DFT results

tetragonal Ni$_3$Ta, at p = 6 GPa; GGA-PBE; DOS near E$_F$ (about ±0.2 eV): 0.361 states/eV per atom; Fermi-surface average of v$_F$: 4.520 10⁵ m/s
AsCdPSn in R3m, no. 160, -2.4% strain applied along the [0001] axis; LAK; DOS near E$_F$ (about ±0.2 eV): 0.145 states/eV per atom
BiSi3 in Im-3m, +2% biaxial strain in the (001) plane; LDA (VWN); DOS near E$_F$ (about ±0.2 eV): 0.567 states/eV per atom
delta2-molybdenum mononitride; GGA-PBE; DOS near E$_F$ (about ±0.2 eV): 0.840 states/eV per atom; Fermi-surface average of v$_F$: 3.554 10⁵ m/s
rock salt mercury sulfide in Fm$\bar{3}$m, no. 225, at p = 6 GPa; r²SCAN; DOS near E$_F$ (about ±0.2 eV): 0.414 states/eV per atom; Fermi-surface average of v$_F$: 5.619 10⁵ m/s
L10 FeNi in P4/mmm, no. 123; r²SCAN; DOS near E$_F$ (about ±0.2 eV): 0.616 states/eV per atom; Fermi-surface average of v$_F$: 4.926 10⁵ m/s; spin polarisation in the vicinity of the Fermi level: -52.48 %; largest on-site spin moment: 2.910 μB [expt.: Fe0.5Ni0.5 (alloy, Fm-3m): ordered moment 2.54 μB (single crystal, for Fe, 300 K, disordered, neutron scattering)]
CuCo2BiO4 in C2/m; r²SCAN (remark: doubtful); DOS near E$_F$ (about ±0.2 eV): 0.261 states/eV per atom
ordered Sn$_{0.5}$Ge$_{0.5}$Te$_2$, 2D slab; GGA-PBE; DOS near E$_F$ (about ±0.2 eV): 0.581 states/eV per atom
HfNbO4 in P-4m2, -4.5% uniaxial strain along [100]; GGA-PBEsol; DOS near E$_F$ (about ±0.2 eV): 0.679 states/eV per atom; elastic strain energy: 20.41 meV per atom; uniaxial stress (tension positive): -12.56 GPa
CuO$_4$Zn$_3$ in C2/m, no. 12, -1.5% equibiaxial strain in (001); GGA-PBE; DOS near E$_F$ (about ±0.2 eV): 0.084 states/eV per atom; spin polarisation in the vicinity of the Fermi level: 0.25 %; largest on-site spin moment: 0.554 μB
CoNiRuSi$_6$ in P3m1, no. 156, -2% strain applied along the [1$\bar{1}$00] axis; r²SCAN; DOS near E$_F$ (about ±0.2 eV): 0.317 states/eV per atom
CoNiSi$_4$ in R$\bar{3}$m, no. 166; LAK; DOS near E$_F$ (about ±0.2 eV): 0.166 states/eV per atom